compound & symmetry & case & functional & remark & result \\
\hline
VMo3Ge8 & Immm & - & PET-OMAD-S (machine-learned potential) & - & transverse speed of sound in a polycrystal 3.731 km/s; elastic Debye temperature 501.0 K \\
SnO$_{2}$ & I4$_{1}$/amd, tetragonal & - & PBEsol & doubtful & hole mass (harmonic mean over directions) 3.081 m_e \\
Fe3Co2Pd & P4/mmm & - & r2SCAN & - & energy of formation -0.2 eV per atom \\
Mg$_{8}$Pt$_{2}$Ni & C2/m, monoclinic & (1 1 0) surface, 4.3 Å film & r2SCAN & - & surface energy 1.0 J/m² \\